DFT results

r2SCAN run on β-Si3N4 in P63/m, Ge on Si's site next to Ge on Si's site, charge -2 finished: Bader charge of N (one atom 1.0 Å from the defect's centre) = -1.87 e, Bader charge of N (one atom 2.0 Å from the defect's centre) = -2.15 e, Bader charge of N (one atom 2.6 Å from the defect's centre, the lower in value of 2 sorts there) = -2.23 e, Bader charge of N (mean over 2 atoms 2.6 Å from the defect's centre, the higher in value of 2 sorts there) = -2.15 e, Bader charge of Si (mean over 2 atoms 2.6 Å from the defect's centre) = 3.10 e, Bader charge of N (one atom 3.1 Å from the defect's centre) = -2.10 e
r2SCAN run on wurtzite gallium nitride in P6_3mc, defect pair of Cd substituting for Ga and S substituting for N, charge 0 finished: Bader charge of N (one atom 4.0 Å from the defect's centre) = -1.61 e, Bader charge of Ga (mean over 2 atoms 4.0 Å from the defect's centre) = 1.61 e, Bader charge of N (mean over 2 atoms 4.2 Å from the defect's centre) = -1.61 e